- CsAuC₂ (P4₂/mmc): PBEsol formation energy 0.27 eV/atom
- Cs₂RbTl₃I₆ (C2/m): MS2 (remark: doubtful: it includes the strain energy of another functional's geometry) formation energy -1.18 eV/atom